Simulation summary

Formula; Symmetry; System; Theory; Density of states within about 0.4 eV of the Fermi energy [states/eV per atom]
CaMg3Zn8; Cm, No. 8; Cd_{Mg} (next to 3 Ca, 1 Mg and 12 Zn), 1 out of 9; LDA; 0.305
IrNi; R-3m, No. 166; Cu_{Ni}, 1 out of 16; HSE06; 0.786
SrTiPt2Al; I-4m2; Sn substituting for Al, 1 in 5; r²SCAN+SOC; 0.800
IrPdZnSn; I-4m2, No. 119; V_{Ir}^{×}, 32 atoms/cell; r²SCAN+D3(BJ); 0.355